Q: What does r2SCAN+SOC give for the neutral point defect Ag_Al (5-fold site) in tetragonal AgAl3Ba in I4mm (relative to the pure elements, supercell of 25 atoms)?
A: The defect formation energy is 0.00 eV.